DFT results

orthorhombic FePdSi (Pnma, no. 62), (001) face; r2SCAN meta-GGA; electron work function 4.7 eV
hexagonal Ca5P3 (P63/mcm, no. 193), (11-21) face; r²SCAN+rVV10; electron work function 2.5 eV
orthorhombic Pd2Se (Pnma, no. 62), (211) face; r2SCAN meta-GGA; electron work function 5.1 eV
rhombohedral Fe2Co4AlGe (R-3m, no. 166), (01-15) face; r2SCAN meta-GGA; electron work function 4.4 eV
trigonal Al2IrO6 (P-31m, no. 162), (11-22) face; r2SCAN meta-GGA; electron work function 6.6 eV
rhombohedral Hf2MnAl3 (R-3m, no. 166), (12-32) face; r2SCAN meta-GGA; electron work function 4.0 eV
B27 TiSi, (110) face; r2SCAN meta-GGA; electron work function 4.1 eV
hexagonal ScZn2 (P63/mmc, no. 194), (10-10) face; r2SCAN meta-GGA; electron work function 3.5 eV
tetragonal Ti3W6Co (P4/mmm, no. 123), (001) face; r2SCAN meta-GGA; electron work function 4.2 eV
hexagonal Zr3Re3Si2B (P-62m, no. 189), (10-11) face; r2SCAN meta-GGA; electron work function 4.0 eV
orthorhombic FePdP (Pnma, no. 62), (101) face; r2SCAN meta-GGA; electron work function 4.5 eV
tetragonal BaNdV2O6 (P4/mmm, no. 123), (110) face; r2SCAN meta-GGA; electron work function 3.9 eV
cubic Mn3AlB (Pm-3m, no. 221), (221) face; r2SCAN meta-GGA; electron work function 4.3 eV
monoclinic FePd (P21/m, no. 11), (102) face; r2SCAN meta-GGA; electron work function 4.6 eV
VTe3 (Cmcm), (010) surface; r²SCAN+rVV10; electron work function 5.0 eV
tetragonal Hf2Si (I4/mcm, no. 140), (111) face; r2SCAN meta-GGA; electron work function 3.8 eV
orthorhombic SrRuO3, (121) face; r2SCAN meta-GGA; electron work function 4.4 eV; vs lab value: SrRuO3 (Pnma): work function = 5.3 eV
B2 RuGa (Pm-3m), (211) surface; r2SCAN meta-GGA; electron work function 4.6 eV
monoclinic VCrCo2Si2 (P21/m, no. 11), (10-1) face; r2SCAN meta-GGA; electron work function 4.3 eV
tetragonal Mn4Co3Ni (P4/mmm, no. 123), (110) face; r2SCAN meta-GGA; electron work function 4.6 eV
Ta2Mn3Co (R-3m), (10-17) surface; r2SCAN meta-GGA; electron work function 3.9 eV
tetragonal V3Mn6C (I4/mmm, no. 139), (110) face; r2SCAN meta-GGA; electron work function 4.5 eV
cubic Nb12Mn3Sn (Fm-3, no. 202), (201) face; r2SCAN meta-GGA; electron work function 4.1 eV
cubic MnFe2 (Fd-3m, no. 227), (311) face; r2SCAN meta-GGA; electron work function 4.2 eV